Calculated properties

## amorphous HfO2 slab (OH density 6.7 nm⁻²) after MoOCl4 → MoOCl3(ads) + Cl(ads), reaction MoOCl3* + H2 → MoHCl3(OH)* (with further changes of bonds), 1.19 nm² cell, gas at 10 Pa
transition-state theory on optB88-vdW//r2SCAN+rVV10 results
remark: not checked against measurements; one patch of a glass that a learned potential made; other bonds change too; the precursor's own reaction is doubtful; the reference surface relaxed to a lower form; with estimated vibrations
base-10 logarithm of the unimolecular rate constant from the adsorbed state in s⁻¹ at 250 °C: -8.3

## W(110) (clean surface), reaction Hf(OtBu)4 → Hf(OtBu)3* + OtBu* (Hf(OtBu)4 = tetrakis(tert-butoxo)hafnium) at a full inhibitor layer of bis(dimethylamino)dimethylsilane (bound by SiMe2(NMe2)2 → SiC4H12N* + C2H6N*; 1.3 per nm²), 1.48 nm² cell, gas at 10 Pa
transition-state theory on rev-vdW-DF2//r2SCAN+rVV10 results
remark: not checked against measurements; from a constrained structure, not a true saddle; the inhibitors move aside, over an unknown barrier; with estimated vibrations
base-10 logarithm of the unimolecular rate constant from the adsorbed state in s⁻¹ at 250 °C: -22.1

## SiOCH, modeled as methylated amorphous SiO2 with 2.8 Si-CH3 and 1.4 OH per nm², reaction O-H* + RuCpEt(CO)2 → O-Ru(C5H5)(CO)2* + C2H6 (RuCpEt(CO)2 = dicarbonyl(cyclopentadienyl)(ethyl)ruthenium) at a full inhibitor layer of bis(dimethylamino)dimethylsilane (bound by SiMe2(NMe2)2 + H* → SiC4H12N* + C2H7N; 0.7 per nm²), 1.45 nm² cell, gas at 10 Pa
transition-state theory on optB88-vdW//r2SCAN+rVV10 results
remark: not checked against measurements; an unconfirmed saddle; one patch of a glass that a learned potential made; the slab may have a lower form; with estimated vibrations
base-10 logarithm of the unimolecular rate constant from the adsorbed state in s⁻¹ at 250 °C: -7.6

## amorphous Al2O3 with 7.2×10¹⁴ OH/cm², reaction MoOF4 → MoOF3* + F* at a full inhibitor layer of bis(dimethylamino)dimethylsilane (bound by SiMe2(NMe2)2 + H* → SiC4H12N* + C2H7N; 1.8 per nm²), 1.11 nm² cell, gas at 10 Pa
transition-state theory on rev-vdW-DF2//r2SCAN+rVV10 results
remark: not checked against measurements; from a constrained structure, not a true saddle; one patch of a glass that a learned potential made; the slab has a lower form; the top may be a constrained point on the way into the layer; with estimated vibrations
base-10 logarithm of the unimolecular rate constant from the adsorbed state in s⁻¹ at 400 °C: 5.5

## OH/NH-covered β-Si3N4(0001), with 6.0 OH nm⁻² and 6.0 NH nm⁻², reaction O-H* + MoCp2H2 → O-MoH2(C5H5)* + CpH (MoCp2H2 = bis(cyclopentadienyl)dihydridomolybdenum), 1.50 nm² cell, gas at 10 Pa
transition-state theory on optB88-vdW//r2SCAN+rVV10 results
remark: r2SCAN+rVV10 missed its lab check on sticking probabilities; the slab has a lower form
base-10 logarithm of the unimolecular rate constant from the adsorbed state in s⁻¹ at 250 °C: -1.6

## bare Ru(0001), reaction [C5H6O2]H* + Ru(EtCp)(dmpd) → [C5H6O2]Ru(EtCp)* + Hdmpd (Ru(EtCp)(dmpd) = (2,4-dimethylpentadienyl)(ethylcyclopentadienyl)ruthenium) at a full inhibitor layer of acetylacetone (enol) (bound by Hacac → C5H7O2* + ½ H2; 2.5 per nm²), less one molecule per cell,, 1.57 nm² cell, gas at 10 Pa
transition-state theory on rev-vdW-DF2//r2SCAN+rVV10 results
remark: not checked against measurements; with estimated vibrations
base-10 logarithm of the unimolecular rate constant from the adsorbed state in s⁻¹ at 250 °C: -5.8